Simulation summary

Ta4Hf3VC6 (P1) by r2SCAN → avg. distance from Hf to its 4 NNs 2.247 Å